Calculations on solid As4O6 (SMILES O1[As]2O[As]3O[As]1O[As](O2)O3) (molecular crystal, space group Fd-3m, 2 formula units per primitive cell) with r2SCAN-D4//rev-vdW-DF2 (remark: the same calculation in rev-vdW-DF2 missed its lab check on differences between like compounds; melting and decomposition are ignored) yield a log10 vapour pressure (Pa) at 25 °C of -6.6, a log10 vapour pressure (Pa) at 175 °C of 0.5, a log10 vapour pressure (Pa) at 225 °C of 2.0, a log10 vapour pressure (Pa) at 275 °C of 3.1 and a solid–vapour equilibrium temperature at 1 Torr of 505 K.
With r2SCAN-D4//rev-vdW-DF2, we obtain for solid C10H32Si6 (SMILES C[SiH]1[Si](C)(C)[Si](C)(C)[SiH](C)[Si](C)(C)[Si]1(C)C) (molecular crystal, space group P21/c, 2 formula units per primitive cell) (remark: the same calculation in rev-vdW-DF2 missed its lab check on differences between like compounds; melting and decomposition are ignored) a log10 vapour pressure (Pa) at 25 °C of 1.2, a log10 vapour pressure (Pa) at 50 °C of 2.4, a log10 vapour pressure (Pa) at 100 °C of 4.4, a log10 vapour pressure (Pa) at 150 °C of 5.9 and a solid–vapour equilibrium temperature at 1 Torr of 316 K.
Calculations on solid Rh2(C11H19N2)4 (C11H19N2 has SMILES CC(C)(C)c1cc(C(C)(C)C)[n-]n1) (molecular crystal, space group C2/c, 2 formula units per primitive cell) with rev-vdW-DF2 (remark: this method missed its lab check on differences between like compounds; melting and decomposition are ignored; this method overstates metal-organics' vapor pressures, on average over tenfold; this functional's sublimation energies depend on the pseudopotentials) yield a log10 vapour pressure (Pa) at 25 °C of -13.1, a log10 vapour pressure (Pa) at 250 °C of 0.4, a log10 vapour pressure (Pa) at 300 °C of 1.9, a log10 vapour pressure (Pa) at 350 °C of 3.2 and a solid–vapour equilibrium temperature at 1 Torr of 580 K.
Calculations on solid Ga2(NHtBu)2Cl4 (molecular crystal, space group P21/c, 2 formula units per primitive cell) with PBE0-D4//rev-vdW-DF2 (remark: the same calculation in rev-vdW-DF2 missed its lab check on differences between like compounds; melting and decomposition are ignored; this method overstates metal-organics' vapor pressures, on average over tenfold; a very soft mode may overstate the entropy and pressure) yield a log10 vapour pressure (Pa) at 25 °C of -2.9, a log10 vapour pressure (Pa) at 100 °C of 1.0, a log10 vapour pressure (Pa) at 150 °C of 2.9, a log10 vapour pressure (Pa) at 200 °C of 4.3 and a solid–vapour equilibrium temperature at 1 Torr of 401 K.
Calculations on solid Ru(C5Me5)2 (molecular crystal, space group Cmce, 2 formula units per primitive cell, hypothetical packing copied from the Fe analogue) with r2SCAN+rVV10//rev-vdW-DF2 (remark: the same calculation in rev-vdW-DF2 missed its lab check on differences between like compounds; melting and decomposition are ignored) yield a log10 vapour pressure (Pa) at 25 °C of -3.0, a log10 vapour pressure (Pa) at 75 °C of -0.3, a log10 vapour pressure (Pa) at 125 °C of 1.7, a log10 vapour pressure (Pa) at 175 °C of 3.3 and a solid–vapour equilibrium temperature at 1 Torr of 410 K.
Calculations on solid C22H49N3Si3 (SMILES C[Si](C)(C)N(C(=NC1CCCCC1)N([Si](C)(C)C)[Si](C)(C)C)C1CCCCC1) (molecular crystal, space group P-1, 2 formula units per primitive cell) with PBE0-D4//rev-vdW-DF2 (remark: the same calculation in rev-vdW-DF2 missed its lab check on differences between like compounds; melting and decomposition are ignored) yield a log10 vapour pressure (Pa) at 25 °C of -2.4, a log10 vapour pressure (Pa) at 150 °C of 3.5, a log10 vapour pressure (Pa) at 200 °C of 4.9, a log10 vapour pressure (Pa) at 250 °C of 6.1 and a solid–vapour equilibrium temperature at 1 Torr of 386 K.
With PBE0-D4//rev-vdW-DF2, we obtain for solid Ti(C5H4SiMe3)(C7H7) (C5H4SiMe3 has SMILES C[Si](C)(C)c1cc[cH-]c1, C7H7 has SMILES C1=CC=C[CH-]C=C1) (molecular crystal, space group P21/c, 4 formula units per primitive cell, hypothetical packing copied from the Zr analogue) (remark: the same calculation in rev-vdW-DF2 missed its lab check on differences between like compounds; melting and decomposition are ignored; this method overstates metal-organics' vapor pressures, on average over tenfold) a log10 vapour pressure (Pa) at 25 °C of 0.5, a log10 vapour pressure (Pa) at 75 °C of 2.8, a log10 vapour pressure (Pa) at 125 °C of 4.5, a log10 vapour pressure (Pa) at 175 °C of 5.8 and a solid–vapour equilibrium temperature at 1 Torr of 332 K.
Calculations on solid C4H14N2Si2 (SMILES CN(C)N1[SiH2]CC[SiH2]1) (molecular crystal, space group P21/c, 4 formula units per primitive cell) with r2SCAN+rVV10//rev-vdW-DF2 (remark: the same calculation in rev-vdW-DF2 missed its lab check on differences between like compounds; melting and decomposition are ignored) yield a log10 vapour pressure (Pa) at -50 °C of -1.1, a log10 vapour pressure (Pa) at 0 °C of 2.0, a log10 vapour pressure (Pa) at 25 °C of 3.2, a log10 vapour pressure (Pa) at 50 °C of 4.1 and a solid–vapour equilibrium temperature at 1 Torr of 275 K.